DFT results

## a-InGaZnO4, In atom (with a share of the trapped electrons; neighbours O at 2.10, 2.13 and 2.14 Å; nearest metal In at 2.79 Å; 2.74 Å from the defect) at interstitial H (charge -1; as a hydroxyl; nearest metals Zn at 2.4 Å, Ga at 2.5 Å, Ga at 2.5 Å, In at 2.7 Å and Zn at 3.2 Å)
LAK ΔSCF on r2SCAN geometries results
remark: not checked against measurements; a learned potential made the glass; metals trap two of the electrons, and in HSE06 such forms are almost never as stable as charge +1; includes a lasting rearrangement of the glass; without the cell's charged background, about 0.2 eV higher per unit of positive charge
ΔEB(In 3d) with respect to the pristine-film In average: -0.30 eV